Calculated properties

wurtzite AlN with 8.33% B on the cation sublattice, (0001) layer, -1% biaxial strain, one quasi-random Al44B4N48 structure, lowest polarization-inversion path found with no constraint on the path, 48 formula units
functional: r2SCAN+rVV10
volume per cation site (TS): 19.96 Å^3
axial ratio c/a at the transition state: 1.656
computed energy band gap (at the transition state): 4.70 eV

rock salt AlN with Ca on 16.7% of the cation sites and Ti on 16.7% of the cation sites, stress-free, one quasi-random Al32Ca8Ti8N48 cell
functional: r2SCAN+rVV10
average volume per cation: 18.97 Å^3

non-polar orthorhombic (Pbcn) Hf0.5Zr0.5O2, clamped to the polar phase's (001) plane at -2% biaxial strain, in its own lowest orientation, one quasi-random Hf16Zr16O64 cell
functional: r2SCAN+rVV10
average volume per cation: 36.37 Å^3
mean in-plane stress (tensile positive): -2.7 GPa

layered hexagonal Ga0.75Sc0.25N held planar, containing substitutional oxygen on 12.5% of anion sites compensated by vacancies on 4.17% of cation sites, zero stress, one Ga34Sc12N42O6 special quasirandom structure (SQS)
functional: r2SCAN+rVV10
average volume per cation: 22.98 Å^3
lattice parameter ratio c/a: 1.318

wurtzite Al0.67Sc0.33N with Zn on 18.8% of the cation sites and compensating vacancies on 6.25% of the N sites, fully relaxed, one Al23Sc16Zn9N45 SQS, uniform switching through the layered hexagonal (P6_3/mmc) structure
functional: r2SCAN+rVV10
volume per cation site (TS): 23.02 Å^3
axial ratio c/a at the transition state: 1.319
computed energy band gap (at the transition state): 1.10 eV

Li-Nb co-doped wurtzite GaN with 8.33% Li and 8.33% Nb on the cation sites, stress-free, one Ga40Li4Nb4N48 SQS, most favourable unconstrained ferroelectric reversal path identified in a cell of 48 f.u.
functional: r2SCAN+rVV10
volume per cation site (TS): 23.47 Å^3
axial ratio c/a at the transition state: 1.599
computed energy band gap (at the transition state): 1.22 eV

Zn-Sn co-doped wurtzite AlN with 8.33% Zn and 8.33% Sn on the cation sites, zero stress, one Al40Zn4Sn4N48 special quasirandom structure (SQS)
functional: r2SCAN+rVV10
average volume per cation: 21.67 Å^3
lattice parameter ratio c/a: 1.604
ū (cell-averaged internal parameter): 0.3816

wurtzite AlN with 16.7% Y on the cation sublattice, film orientation (0001), biaxial strain +3%, one Al40Y8N48 SQS, switching path: uniform, via layered hexagonal
functional: r2SCAN+rVV10
volume per cation site (TS): 21.41 Å^3
axial ratio c/a at the transition state: 1.351
computed energy band gap (at the transition state): 2.47 eV

Hf0.5Zr0.5O2:Mg (3.12 cat%) in the monoclinic P21/c phase with compensating V_O on 1.56% of sites, epitaxially strained to the (111) plane of the polar phase at 0% biaxial strain, in its own lowest-energy orientation, single Zr16Hf15MgO63 SQS
functional: r2SCAN+rVV10
remark: the monoclinic phase is strongly distorted
average volume per cation: 35.16 Å^3
mean in-plane stress (tensile positive): 3.3 GPa

HfO2:Sn (polar orthorhombic, Pca2_1) with Sn on 3.12% of cation sites and 1.56% of O sites vacant, the vacancies uncompensated, zero stress, single Hf31SnO63 SQS, homogeneous polarization switching via Pbcm, O ions crossing the cation planes
functional: r2SCAN+rVV10
volume per cation site (TS): 32.34 Å^3
computed energy band gap (at the transition state): 3.40 eV

polar Pca2₁ ZrO2 containing Ba on 3.12% of cation sites together with compensating O-site vacancies on 1.56% of O sites, biaxially strained (-3%) (001) film, single Zr31BaO63 SQS, coherent polarization reversal, O-crossing path through Pbcm (cation planes traversed)
functional: r2SCAN+rVV10
volume per cation site (TS): 32.87 Å^3
computed energy band gap (at the transition state): 3.91 eV

polar orthorhombic (space group No. 29) Hf0.5Zr0.5O2 with Y on 6.25% of cation sites, compensating V_O on 1.56% and uncompensated V_O on 3.12% of O sites, stress-free, one Hf15Zr15Y2O61 SQS, most favourable unconstrained ferroelectric reversal path identified in a cell of 32 f.u.
functional: r2SCAN+rVV10
remark: the saddle is unconfirmed
volume per cation site (TS): 33.70 Å^3
computed energy band gap (at the transition state): 1.44 eV

ZrO2:Sc (6.25 cat%) in the monoclinic P21/c phase with compensating V_O on 1.56% of sites, epitaxially strained to the (001) plane of the polar phase at +3% biaxial strain, in its own lowest-energy orientation, single Zr30Sc2O63 SQS
functional: r2SCAN+rVV10
average volume per cation: 35.60 Å^3
mean in-plane stress (tensile positive): 3.9 GPa

wurtzite AlN with 16.7% Sc on the cation sublattice, film orientation (0001), biaxial strain -1%, one Al40Sc8N48 SQS, switching path: uniform, via layered hexagonal
functional: r2SCAN+rVV10
volume per cation site (TS): 19.29 Å^3
axial ratio c/a at the transition state: 1.428
computed energy band gap (at the transition state): 2.41 eV

polar orthorhombic (Pca21) ZrO2 with Y on 6.25% of the cation sites and compensating vacancies on 1.56% of the O sites, (001) film at +2% biaxial strain, one quasi-random Zr30Y2O63 cell, uniform polarization reversal with oxygen crossing the cation planes, through Pbcm
functional: r2SCAN+rVV10
volume per cation site (TS): 34.09 Å^3
computed energy band gap (at the transition state): 3.37 eV

ZrO2, polar orthorhombic phase (Pca21), (001) film, +2% biaxial strain, homogeneous switching via Pbcm with O crossing the cation planes
functional: r2SCAN+rVV10
volume per cation site (TS): 33.63 Å^3
computed energy band gap (at the transition state): 3.99 eV

wurtzite ZnO with 33.3% Mg on the cation sublattice, film orientation (0001), +1% biaxial strain, Zn32Mg16O48 simulation cell, one quasi-random structure
functional: r2SCAN+rVV10
average volume per cation: 23.62 Å^3
lattice parameter ratio c/a: 1.558
ū (cell-averaged internal parameter): 0.3889
mean in-plane stress (tensile positive): 2.0 GPa

wurtzite Al0.75Sc0.25N with 16.7% La on the cation sublattice, film orientation (0001), 0% biaxial strain, Al28Sc12La8N48 simulation cell, one quasi-random structure
functional: r2SCAN+rVV10
average volume per cation: 25.51 Å^3
lattice parameter ratio c/a: 1.548
ū (cell-averaged internal parameter): 0.3928
mean in-plane stress (tensile positive): 0.0 GPa

P42/nmc-phase Hf0.5Zr0.5O2 whose cation sites are 6.25% Ba and whose O sites are 3.12% vacant, the vacancies compensating the dopant, zero stress, one Hf15Zr15Ba2O62 special quasirandom structure (SQS)
functional: r2SCAN+rVV10
remark: the tetragonal cell is distorted, and is tetragonal only on average
average volume per cation: 34.14 Å^3

polar Pca2₁ ZrO2 containing La on 6.25% of cation sites together with compensating O-site vacancies on 1.56% of O sites, film orientation (001), -3% biaxial strain, Zr30La2O63 simulation cell, one quasi-random structure
functional: r2SCAN+rVV10
average volume per cation: 33.25 Å^3
mean displacement of the anions along the polar axis from the cubic fluorite positions: 0.271 Å
mean in-plane stress (tensile positive): -12.8 GPa

Gd,Si-codoped polar orthorhombic (Pca2_1) HfO2 with Gd on 12.5% and Si on 6.25% of the cation sites and compensating vacancies on 3.12% of the O sites, zero stress, one Hf26Gd4Si2O62 special quasirandom structure (SQS)
functional: r2SCAN+rVV10
remark: the polar phase is strongly distorted
average volume per cation: 34.20 Å^3
mean displacement of the anions along the polar axis from the cubic fluorite positions: 0.156 Å

ZrO2:Mg (3.12 cat%) in the monoclinic P21/c phase with compensating V_O on 1.56% of sites, epitaxially strained to the (001) plane of the polar phase at +2% biaxial strain, in its own lowest-energy orientation, single Zr31MgO63 SQS
functional: r2SCAN+rVV10
average volume per cation: 35.18 Å^3
mean in-plane stress (tensile positive): 0.1 GPa

w-ZnO:Mg with Mg at 25% of cation sites, filling adjacent (0001) cation layers successively, fully relaxed Zn36Mg12O48 supercell
functional: r2SCAN+rVV10
average volume per cation: 23.43 Å^3
lattice parameter ratio c/a: 1.592
ū (cell-averaged internal parameter): 0.3831